DFT results

Formula & Symmetry & Method & Remark & ΔH$_{mix}$ relative to Cd$_3$Zn$_2$SeTe$_4$ (R3m) and Cd$_3$Zn$_2$SeS$_4$ (R3m) [meV per atom] \\
\hline
ordered Cd$_{0.6}$Zn$_{0.4}$Se$_{0.2}$Te$_{0.5}$S$_{0.3}$ & Pm & r²SCAN & doubtful: it includes the strain energy of another functional's geometry & 33.45 \\